Calculated properties

At the r²SCAN level, Al on Si's site next to Au on Si's site in diamond cubic Si [Fd-3m] (net spin 1 μB at charge -1 and 0 μB at charge -2) (remark: one charge would lose its carrier to a band; such values missed their lab check) shows an emission width at 0 K (hole capture at charge -2) of 0.05 eV.